Simulation summary

Crystal, Symmetry, System, Theory, Remark, Result
S at the Σ5 (310)[001] symmetric tilt grain boundary in fcc Cu, -, "substituting on the most open Cu site, one solute atom per 0.81 nm²", r2SCAN, this method missed its lab check, E_seg relative to a substitutional site in bulk Cu (negative if bound) -0.40 eV
Zr2Al2O7 (amorphous), -, "reaction Al-O + H2O → Al-OH + H-O of one molecule with one Al-O bond, scission of one typical 1.82 Å bond, first shell of attacked Al: 5 O, of departing O: 1 Al + 2 Zr, O-centered angles involving this bond 108° and 136°", r2SCAN+rVV10, this method missed its lab check on reaction energies; a learned potential made the glass; other bonds change too; the search is unsure in glasses with a metal; the attacked bond doesn't fully break, Gibbs free energy of reaction at 25 °C with each gas at 1 bar 1.23 eV; Gibbs free energy of reaction at 400 °C with each gas at 1 bar 1.90 eV; Gibbs free energy of reaction at 900 °C with each gas at 1 bar 2.76 eV
substitutional molybdenum on an tantalum site in a-Ta4N5, -, averaged over sites, PBEsol on r2SCAN geometries, not checked against measurements; a learned potential made the glass; the electronic state varies in some hops; sites were chosen for an easy hop of the host's atom, "migration barrier into a neighboring Ta vacancy 1.03 eV; vacancy-mechanism activation energy referenced to Ta self-diffusion, ΔEm − Eb with Eb positive for attraction 0.39 eV"
beryllium (Be), P63/mmc, "(10-10) cleavage, fracture between adjacent planes of atoms initially 1.31 Å apart", r2SCAN, -, cohesive stress at a rigid separation of 1.05 Å 22.0 GPa; cohesive stress at a rigid separation of 1.4 Å 10.5 GPa; cohesive stress at a rigid separation of 1.9 Å 4.14 GPa; cohesive stress at a rigid separation of 2.6 Å 1.84 GPa; cohesive stress at a rigid separation of 3.6 Å 0.61 GPa
SiBr2I2/t-WSi2(112) (Si-terminated), -, -, rev-vdW-DF2, "this method missed its lab check; an adsorbate has partly split; a pose with a barely broken bond is lower; some starts fell apart, so it may be short-lived", "ΔE_ads (negative for stable adsorption) -1.26 eV; formation energy relative to HBr(g), SiH4(g), HI(g) and H2(g) -4.08 eV"
reaction of liquid water with SiH(GeH3)F-H (a cluster model of SiGe) that breaks the Si-H bond, -, "model with 3 extra explicit waters, reacting associatively in pure water", LC-ωPBE-D3(BJ)/SMD//B3LYP-D4, this method missed its lab check; the change with temperature is unreliable, log10 of the pseudo-first-order Eyring rate constant per bond in s⁻¹ at 80 °C in pure water 0.6; log10 of the pseudo-first-order Eyring rate constant per bond in s⁻¹ at 160 °C in pure water 1.5
bare Ru(0001), -, "reaction Ru(dmbd)(CO)3 → Ru(dmbd)(CO)2* + CO* (Ru(dmbd)(CO)3 = tricarbonyl(2,3-dimethylbutadiene)ruthenium) at a full inhibitor layer of butylphosphonic acid (bound by BuPO3H2 → PC4H10O3* + ½ H2; 5.7 per nm²), 1.57 nm² cell, gas at 10 Pa", transition-state theory on optB88-vdW//r2SCAN+rVV10, "not checked against measurements; a surface atom is drawn up, over an unknown barrier; from a constrained structure, not a true saddle; includes a rearrangement of the surface; other bonds change too; the reference layer relaxed to a lower form; the top may be a constrained point on the way into the layer; with estimated vibrations", activation energy for reaction out of the adsorbed state from the Arrhenius equation at 250 °C 5.69 eV; log10 of the forward rate constant from the adsorbed state (s⁻¹) at 250 °C -43.1; log10 of the fraction of impinging molecules that react at 250 °C -55.0
the Σ3 (111)[1-10] symmetric tilt grain boundary in rock-salt TiC, -, -, PBEsol, not checked against measurements, GBE (grain boundary energy) 0.905 J/m^2
gaseous GeCl2(NEt2)⁺, -, "singlet, cation of: dichloro(diethylamido)germanium", ωB97X-D3(BJ), the ion is at best metastable, zero point energy (ZPE) 3.919 eV
gas-phase dissociation GeMe3(SMe) → GeMe2(SMe) + CH3, -, -, ωB97M-V//ωB97X-D3(BJ), not checked against measurements, dissociation energy at 0 K 3.33 eV
gas-phase dissociative ionization e⁻ + BCl2(dmae) → BCl2 + dmae⁺ (rearranged) + 2 e⁻, -, dmae: 2-dimethylaminoethoxo, r2SCAN-D4//ωB97X-D3(BJ), not checked against measurements, thermochemical threshold at 0 K 10.98 eV
quartz (silica), P3221, "C_{Si}-C_{O}, charge -1, spin 1/2, about C1 symmetry, nucleus: C with 3 O at 1.39 to 1.42 Å and 1 C at 1.50 Å, part of the defect, 1.5 Å from the atom with the most spin", PBEsol on HSE06 geometries, this charge is never the stable one, "¹³C isotropic hyperfine parameter a_iso -27.3 MHz; dipolar part of the ¹³C hyperfine interaction, (A∥ − A_iso)/2 1.59 MHz; net unpaired spin inside the atomic Voronoi polyhedron 0.010 electrons"
gaseous ZrCp2⁻, -, "quartet, anion of: bis(cyclopentadienyl)zirconium", ωB97M-V//ωB97X-D3(BJ), -, ΔE_elec (doublet − quartet) 0.31 eV
otherwise H-saturated Si(001)(2×1) containing rebonded SB steps, -, "reaction Ge2H6(g) → Ge2H5* + H* (dissociative adsorption) at two neighbouring rebonded atoms at a step's foot (bare Si and bare Si), 4.73 nm² supercell", HSE06-D3(BJ)//r2SCAN+rVV10, r2SCAN+rVV10 missed its lab check on barriers; the saddle may be that of another motion, ΔE‡ (from the adsorbed state) 0.08 eV; ΔE‡ measured from the infinitely separated reactants -0.54 eV; reverse barrier 2.45 eV; effective energy barrier (largest climb from any state to any later state on the path) 0.08 eV
bare Pt(111), -, "one impact of a neutral 14.3 eV Xe atom, incident at 45° from the normal, on a line that passes 0.97 Å from Pt at the top and 1.34 Å from Pt at the top, slab at 0 K, at the moment of the greatest force on the projectile", r2SCAN molecular dynamics, "one trajectory, not a mean", force F exerted on the projectile 22.4 eV/Å; distance r from the incident particle to the nearest Pt atom 2.00 Å; height of the topmost host atom minus that of the projectile -1.57 Å; kinetic energy of the projectile 6.00 eV
a-InGaZnO4, -, "O atom (bonded to 3 In; 3.77 Å from the defect) at interstitial H (charge -1; as a hydroxyl; nearest metals Ga at 2.3 Å, In at 2.8 Å, In at 2.9 Å, In at 3.2 Å and In at 3.3 Å)", r2SCAN, "not checked against measurements; a learned potential made the glass; it may ionize in a larger cell; metals trap two of the electrons, and in HSE06 such forms are almost never as stable as charge +1; without the cell's charged background, about 0.2 eV higher per unit of positive charge; with the core hole its sign may differ", "initial-state contribution to the O 1s binding energy shift from the average over O atoms in the defect-free film -0.88 eV; O 1s BE shift (initial state only, same atom, defective minus pristine) 0.00 eV"